Simulation summary

transition-state theory on r2SCAN on r2SCAN+rVV10 geometries predicts that one HF molecule in amorphous As2Se3 network (remark: not checked against measurements; a learned potential made the glass; uncertain by an order of magnitude or more; a real film may be far more permeable; in some cells a lower path may be missing, or the gas only turns or shifts at the saddle) has a log10 of the permeability in mol/(m s Pa) (dilute gas, 200 °C, median over 5 cells) of -18.8 and a log10 of the permeability in mol/(m s Pa) (dilute gas, 400 °C, median over 5 cells) of -17.5.
transition-state theory on r2SCAN+rVV10 gives one CO2 molecule in amorphous GeSe2 network (closest guest–host pair O···Se at 2.97 Å, in one cell's bottleneck centred 2.13 Å from the nearest atom of the glass without the guest) (remark: not checked against measurements; a learned potential made the glass; may hold only below about 10^5 Pa; uncertain by an order of magnitude or more; a real film may be far more permeable) a log10 of the permeability in mol/(m s Pa) (that cell's, dilute gas, 25 °C) of -20.7.